| Compound | Symmetry | Case | experiment | Method | Result |
|---|---|---|---|---|---|
| PrAsO | Imm2 | - | - | r2SCAN | calculated density 6.08 g/cm3; energy above the convex hull of competing phases -34 meV/atom; D(EF) 0.12 per eV per atom |
| AgCr5S8 | P2_1/m, No. 11 | - | - | r2SCAN | calculated density 4.06 g/cm3; energy above the convex hull of competing phases 22 meV/atom; cohesive energy 4.07 eV atom⁻¹ |
| Sc3InS6 | C2/c, No. 15 | - | - | r2SCAN | calculated density 3.37 g/cm3; energy above the convex hull of competing phases 29 meV/atom; cohesive energy 5.03 eV atom⁻¹ |
| Pb15CuZr16O48 | P1, No. 1 | - | - | r2SCAN | calculated density 7.68 g/cm3; energy above the convex hull of competing phases 43 meV/atom; cohesive energy 6.11 eV atom⁻¹ |
| LiBC4N4 | P-43m, No. 215 | - | density 1.228 g/cm³ (cubic, calculated from X-ray cell) | r2SCAN | calculated density 1.22 g/cm3; energy above the convex hull of competing phases 445 meV/atom; cohesive energy 5.76 eV atom⁻¹ |
| SrPdIn6 | P4/mmm, No. 123 | - | - | r2SCAN | calculated density 7.06 g/cm3; energy above the convex hull of competing phases 5 meV/atom; cohesive energy 2.97 eV atom⁻¹; D(EF) 0.31 per eV per atom |
| Ti4Cr2Ge5 | Ibam, No. 72 | - | - | r2SCAN | calculated density 6.57 g/cm3; energy above the convex hull of competing phases -9 meV/atom; cohesive energy 4.59 eV atom⁻¹; D(EF) 0.59 per eV per atom |
| Co2AlSi2 | P-3m1, No. 164 | - | - | LDA | calculated density 5.69 g/cm3; energy above the convex hull of competing phases 30 meV/atom; D(EF) 0.28 per eV per atom |
| Y2InSe | Cmcm, No. 63 | - | - | r²SCAN+rVV10 | calculated density 5.98 g/cm3; energy above the convex hull of competing phases -8 meV/atom; cohesive energy 4.86 eV atom⁻¹; D(EF) 0.43 per eV per atom |
| Bi2NiO6 | P4_2/mnm, No. 136 | - | - | r²SCAN+U | calculated density 8.38 g/cm3; energy above the convex hull of competing phases 13 meV/atom |
| DyFeO3 orthoferrite | - | - | density 7.84 g/cm³ (orthorhombic perovskite) | r²SCAN+U | calculated density 7.87 g/cm3; energy above the convex hull of competing phases -19 meV/atom |
| TlRe3Se4Cl2 | P-1, No. 2 | - | - | r²SCAN+rVV10 | calculated density 8.09 g/cm3; energy above the convex hull of competing phases -2 meV/atom; cohesive energy 4.70 eV atom⁻¹ |
| MgHgSi2As4 | I-4, No. 82 | - | - | r2SCAN | calculated density 5.09 g/cm3; energy above the convex hull of competing phases 17 meV/atom; cohesive energy 3.11 eV atom⁻¹ |
| Rh4Ga13 | C2/m | - | - | revTPSS | calculated density 8.21 g/cm3; D(EF) 0.26 per eV per atom |
| apatite-type Pb5V3O12F | - | - | - | r2SCAN | calculated density 6.95 g/cm3; energy above the convex hull of competing phases -15 meV/atom; cohesive energy 5.13 eV atom⁻¹ |
| Nb2PdIn | Pmma | - | - | r2SCAN | calculated density 9.51 g/cm3; energy above the convex hull of competing phases -8 meV/atom; cohesive energy 5.16 eV atom⁻¹; D(EF) 0.53 per eV per atom |
| Pr2CuS | Pnma, No. 62 | spin-unpolarized | - | r2SCAN | calculated density 6.29 g/cm3; D(EF) 0.49 per eV per atom |
| ZrMoO4 | P2/c | - | - | r²SCAN+rVV10 | calculated density 5.84 g/cm3; energy above the convex hull of competing phases 151 meV/atom; cohesive energy 6.72 eV atom⁻¹ |
| InSiS3 | P1 | - | - | r2SCAN | calculated density 3.25 g/cm3; energy above the convex hull of competing phases 27 meV/atom; cohesive energy 3.90 eV atom⁻¹ |
| Zr2N2Se | P6_3/mmc, No. 194 | - | - | r2SCAN | calculated density 6.27 g/cm3; energy above the convex hull of competing phases -155 meV/atom; cohesive energy 6.59 eV atom⁻¹ |
| Ba2Nd2Fe4O11 | Cmmm, No. 65 | - | - | HSE06 | calculated density 6.63 g/cm3; energy above the convex hull of competing phases 9 meV/atom |
| TaS5 | Cmcm, No. 63 | - | - | r²SCAN+rVV10 | calculated density 4.49 g/cm3; energy above the convex hull of competing phases 153 meV/atom; cohesive energy 4.44 eV atom⁻¹; D(EF) 0.25 per eV per atom |
| V3MoO6 | R3, No. 146 | - | - | r²SCAN+U+rVV10 | calculated density 5.44 g/cm3; energy above the convex hull of competing phases 14 meV/atom |
| Pb2PtO6 | P42/mnm | - | - | r2SCAN | calculated density 10.02 g/cm3; energy above the convex hull of competing phases 38 meV/atom; cohesive energy 4.00 eV atom⁻¹ |